First-principles data

Compound; Space group; Case; Functional; Remark; Result
In5Sn2; C2/m; +1.5% uniaxial strain along [100]; SG4; doubtful; density of states within about 0.2 eV of the Fermi level 0.465 states/eV per atom
VZrCN; R3m; +0.5% uniaxial strain along [0001]; PBEsol; -; volume 10.4 Å³ per atom
WTa5Ti2; P-4m2; -; r2SCAN; -; volume 17.7 Å³ per atom
BaNb3O8; C2/m; -; PET-OMat-S (machine-learned potential); -; bulk modulus 46 GPa